DFT results

Calculations on trigonal BaTaIrO6 (P312, trigonal) with LDA yield a net moment of 0.21 μB/atom.
With rMS-RPBEl, we obtain for V4MnIr5 (P4/mmm) a net moment of 0.25 μB/atom.
Calculations on Fe4IrAl5 (P4/mmm) (+1.6% biaxial strain in the (001) plane) with PBEsol yield a net moment of 0.26 μB/atom.
With PBEsol, we obtain for orthorhombic Mo2Pd3Au3 (Pmmn, orthorhombic) a net moment of 0.11 μB/atom.
With r2SCAN, we obtain for rhombohedral MnCo4In3 (R-3m, rhombohedral) ((0001) plane strained biaxially by +1.5%, remaining dimensions unchanged) a net moment of 0.98 μB/atom.
With r2SCAN+SOC, we obtain for trigonal Ni2Pt (P-3m1, trigonal) (constrained to the Ir2Pt lattice) a net moment of 0.65 μB/atom.
Calculations on CrPd4Au3 (I4/mmm) (spins ferromagnetic) with r2SCAN-L yield a net moment of 0.46 μB/atom.
Calculations on tetragonal Mn2NiIn3 (P4/mmm, tetragonal) with PBEsol yield a net moment of 0.99 μB/atom.
With DD-r2SCANH, we obtain for Mn2SiSe4 (I-42m) a net moment of 0.00 μB/atom.
With LDA, we obtain for orthorhombic Hf2TiCrN4 (Pmm2, orthorhombic) ((100) plane strained biaxially by +1.6%, remaining dimensions unchanged) a net moment of 0.24 μB/atom.
Experiment gives Fe0.8Rh0.2 (alloy) a saturation moment per atom of 2.42 μB. With WC, we obtain for tetragonal Fe4Rh (I4/m, tetragonal) a net moment of 2.16 μB/atom.
Calculations on tetragonal U2PN2 (I4/mmm, tetragonal) with r2SCAN yield a net moment of 0.60 μB/atom.
With PBEsol, we obtain for rhombohedral Ta2VFe3 (R-3m, rhombohedral) (120° spin structure) (remark: doubtful) a net moment of 0.00 μB/atom.
Calculations on rhombohedral SbCr2AlO6 (R3, rhombohedral) with HSE06 yield a net moment of 0.60 μB/atom.
With LDA, we obtain for UCoP2 (P4/nmm) (+3% uniaxial strain along [001], other dimensions held) a net moment of 0.34 μB/atom.
With LDA, we obtain for Mn3Sn (Fm-3m) (remark: not the ground state) a net moment of 2.54 μB/atom.
With rMS-RPBEl, we obtain for triclinic La4Ga3FeO12 (P-1, triclinic) a net moment of 0.25 μB/atom.
Calculations on rhombohedral AgSmS2 (R-3m, rhombohedral) with PBEsol yield a net moment of 1.25 μB/atom.
Experiment gives unstrained DyAgCu4 (AuBe5 type, F-43m) a saturation moment per atom of 1.47 μB (polycrystal, 4.2 K, extrapolated to infinite field, Faraday magnetization). With PBEsol, we obtain for cubic DyAgCu4 (F-43m, cubic) ((111) plane strained biaxially by +2%, remaining dimensions unchanged) a net moment of 0.81 μB/atom.
With PBEsol, we obtain for CaCrF6 (R-3m) a net moment of 0.25 μB/atom.
Calculations on tetragonal YCoC (P42/mmc, tetragonal) with HSE12s yield a net moment of 0.70 μB/atom.
With BEEF-vdW, we obtain for VSn4S10 (P-3m1) (on the lattice of VSn4Se10) a net moment of 0.07 μB/atom.
With PBEsol, we obtain for MnPd5Bi (P4/mmm) (spins parallel) a net moment of 0.64 μB/atom.
With PBEsol, we obtain for monoclinic Mn3CoPtNi5 (Pm, monoclinic) a net moment of 1.46 μB/atom.
With PBEsol, we obtain for tetragonal MnPtCo2 (P4/mmm, tetragonal) a net moment of 0.69 μB/atom.
With PBEsol+SOC, we obtain for tetragonal Fe3N2 (I4/mmm, tetragonal) a net moment of 1.12 μB/atom.
With PBEsol, we obtain for rhombohedral Co2NiAl5 (R-3m, rhombohedral) a net moment of 0.39 μB/atom.
Calculations on rhombohedral Cr3Zn3O8 (R-3m, rhombohedral) (moments aligned in the same direction) with LDA yield a net moment of 0.57 μB/atom.
Calculations on cubic TiCo (Pm-3m, cubic) (+1% biaxial strain parallel to (110)) with rev-vdW-DF2 yield a net moment of 0.33 μB/atom.
Calculations on hexagonal Pd3Ni13 (P-6m2, hexagonal) (pressure: 2.5 GPa) with SOGGA yield a net moment of 0.56 μB/atom.
With HSE06, we obtain for FeCo2Ni (I-4m2) (+1.6% biaxial strain in the (001) plane, other dimensions held) a net moment of 1.90 μB/atom.
Calculations on orthorhombic Co5Cu2Al7 (Cmmm, orthorhombic) with r2SCAN yield a net moment of 0.22 μB/atom.